a slab model of the tetragonal Hf$_{0.5}$Zr$_{0.5}$O$_{2}$ (101) surface (P42/nmc, free-standing, 6 cation layers) (indexed on a 3.6 × 3.6 × 5.2 Å cell, Hf and Zr in alternate planes, with 2 H2O taken up on each face, doped with 1 La for Hf and 1 interstitial H per 45 Å² cell, dopants in the middle layers) was studied in LDA on r2SCAN+rVV10 geometries (remark: not checked against measurements), where its doping reaction energy (reactants: H$_{2}$O and hexagonal La$_{2}$O$_{3}$, by-product: monoclinic HfO$_{2}$) equals 0.297 eV per La.

Within r2SCAN on r2SCAN+rVV10 geometries, a free-standing (001) film of 6 cation layers cut from antipolar orthorhombic (Pbca) ZrO2 (indexed on a 10.1 × 5.3 × 5.1 Å cell, bare, doped with 1 La for Zr and 1 interstitial H per 53 Å² cell, dopants in the second cation layer) (remark: not checked against measurements) is found to have a doping reaction energy (reactants: H$_{2}$O and hexagonal La$_{2}$O$_{3}$, by-product: monoclinic ZrO$_{2}$) of -0.701 eV per La and a doping-induced change in the vacuum level difference (dopant-side surface minus opposite surface) of 0.07 eV.

a free-standing ($\bar{1}$11) slab of monoclinic (P21/c) HfO$_{2}$ with 6 cation layers (2 substitutional La (Hf site, second cation layer) and 1 V_O per 44 Å² supercell, clean slab) was studied in one-shot HSE06 on r2SCAN+rVV10 orbitals and geometries (remark: not checked against measurements; includes a move of the O vacancy to the surface), where its ΔE$_{sol}$(La) (hex. La$_{2}$O$_{3}$ in, monoclinic HfO$_{2}$ out) equals 0.750 eV per La.